DFT results

We ran PBE+D3 on a tin-for-bismuth substitution (Sn(Bi)) (site 1 of 3) in a sheet of Bi3SbSe3Te3 (sublattice concentration 1/6) (remark: doubtful) and found that its vacuum work function is 5.3 eV.
When a NaCl-type tin selenide(110) slab (10.5-Å-thick slab) is calculated with DFT-PBE, the vacuum work function is 4.1 eV. When SnSe (Pnma) is measured, the work function is 3.9 eV.
When the (010) surface of HfZrH4 [C2/m] (3.5 Å film) is calculated with r2SCAN+rVV10, the vacuum work function is 2.8 eV.
We ran DFT-PBEsol on an orthorhombic GaAl(100) slab [Aem2, no. 39] (13.7-Å-thick slab) and found that its vacuum work function is 4.2 eV.
When a two-dimensional (2D) nanosheet of HfPtSe3Te is calculated with DFT-PBEsol (remark: doubtful), the vacuum work function is 4.5 eV.
We ran PBEsol+SOC on a (100) film of Pt2GeSi (about 7 Å thick ({110} on the underlying tetragonal axes), with Zr for the outermost Ge) and found that its vacuum work function is 3.1 eV.
When an orthorhombic TiMoGe2Si2(110) slab [F222, no. 22] (4.2-Å-thick slab) is calculated with DFT-PBE, the vacuum work function is 4.6 eV.
We ran DFT-PBEsol on a thin film exposing the (100) face of ZrGa3 (~10 Å thick, outermost Ga replaced by Si) and found that its vacuum work function is 4.3 eV.
We ran rev-vdW-DF2 on a two-dimensional (2D) nanosheet of monoclinic TaMoSe4 [Cm, no. 8] (2-layer-thick film) and found that its vacuum work function is 5.7 eV.
We ran DFT-PBEsol on an orthorhombic PdNiGe(100) slab [Pmn2_1, no. 31] (3.9-Å-thick slab) and found that its vacuum work function is 4.8 eV.
We ran DFT-PBE on the (11-20) surface of CoPd [R-3m] (4.0 Å film) and found that its vacuum work function is 4.6 eV.
We ran DFT-PBEsol on a monoclinic TaNbAl6(010) slab [C2/m, no. 12] (9.6-Å-thick slab) and found that its vacuum work function is 4.4 eV.
When a two-dimensional (2D) nanosheet of tetragonal SnCuO2 [P4mm, no. 99] (3-layer-thick film) is calculated with DFT (LDA) (remark: doubtful), the vacuum work function is 5.6 eV.
When a thin film exposing the (11-20) face of AgCd (~8 Å thick, outermost Ag replaced by Zn) is calculated with DFT-PBEsol, the vacuum work function is 4.3 eV.
When an orthorhombic IrPtGe2(100) slab [Pmn2_1, no. 31] (5.5-Å-thick slab) is calculated with DFT-PBE, the vacuum work function is 4.7 eV.
We ran RPBE on a B20 cobalt monosilicide(001) slab [P2_13, no. 198] (8.9-Å-thick slab) and found that its vacuum work function is 4.4 eV. In the lab, CoSi (P213) shows a work function of 4.87 eV (polycrystal).
When a tetragonal LaNiSi(100) slab [I4_1md, no. 109] (8.4-Å-thick slab) is calculated with DFT-r2SCAN, the vacuum work function is 3.2 eV.
When a rhombohedral WSiC2(11-20) slab [R3m, no. 160] (4.7-Å-thick slab) is calculated with DFT-PBE, the vacuum work function is 4.6 eV.
When the (11-20) surface of CdGePAs [R3m] (6.2 Å film) is calculated with DFT (LDA), the vacuum work function is 5.2 eV.
When an orthorhombic TiW(010) slab [Cmmm, no. 65] (6.8-Å-thick slab) is calculated with DFT-PBE, the vacuum work function is 4.2 eV.
We ran DFT (LDA) on a C49 titanium disilicide(001) slab (10.6-Å-thick slab) and found that its vacuum work function is 4.6 eV. Experimentally, TiSi2 (Fddd) has a work function of 3.95 eV.
We ran DFT-PBE on a trigonal Pd2In3(0001) slab [P-3m1, no. 164] (16.9-Å-thick slab) and found that its vacuum work function is 4.1 eV.
We ran RPBE on a fcc aluminum(001) slab (12.1-Å-thick slab) and found that its vacuum work function is 4.2 eV. As measured, it has a work function of 4.41 eV (fcc, (001) face).
When a two-dimensional (2D) nanosheet of C4As3PTe2 is calculated with DFT-PBEsol (remark: doubtful), the vacuum work function is 4.6 eV.